Computed values

We ran DFT (LDA) on a freestanding sheet of SnPtS₄ (space group C2/m, no. 12) (1-layer slab) and found that its electron affinity (EA) is 5.14 eV. When the KFe₂As₂ (101) surface (space group I4/mmm, no. 139) (slab thickness = 7.1 Å) is calculated with DFT-PBEsol, the average nearest-neighbor distance ⟨dNN⟩ is 2.499 angstrom, the height difference between the highest and lowest nuclei in the film is 6.146 angstrom and the separation of the closest pair of atoms is 2.277 angstrom.